Calculated properties

Formula  Symmetry  System  Method  Remark  Density of states within about 0.4 eV of the Fermi level [states/eV per atom]  Spin polarisation near the Fermi level [%]  Net spin moment of the cell [μB]  Largest spin moment on one atom [μB]
Ni2CoV3Si3  P3m1, no. 156  As dopant on a Si site (site 2 of 3), site fraction 1/12  r2SCAN  doubtful  0.567  8.07  10.21  1.399